formula, case, theory, remark, valence band maximum below the vacuum level [eV]
Bi2SeTe2, "sheet, two layers, parallel, Te over Se", PBE, doubtful, 5.76
MoS2, "sheet, two layers, turned 180°, S over a hollow", HSE06, -, 5.84
InGaS2, "atomically thin sheet, untwisted bilayer, S over a subsurface S site of the other layer", PBE+D3(BJ), doubtful, 5.68
MoTe2, "sheet, two layers, parallel, Te over Te", LDA, -, 5.13
ZrS2, "atomically thin sheet, bilayer, 180° twist, S above subsurface S", HSEsol, -, 6.92
SnS2, "sheet, two layers, turned 180°, S over Sn", PBE+D3(BJ), -, 6.74
GaSe, "atomically thin sheet, bilayer, 180° twist, Se on top of Ga", PBEsol+D3(BJ), -, 5.35
InGaSSe, "atomically thin sheet, 180°-twisted bilayer with Se in the hollow position", PBE+D3(BJ), doubtful, 5.83
WS2, atomically thin sheet, PBEsol, -, 5.74
InGaSe2, "atomically thin sheet, bilayer, one layer rotated by 180°, Se directly above Se", PBE+D3(BJ), doubtful, 5.49
InTe, "sheet, two layers, parallel, Te over Te", PBE+D3(BJ), -, 5.19
InSe, "atomically thin sheet, bilayer, one layer rotated by 180°, Se directly above Se", PBE+D4, -, 5.73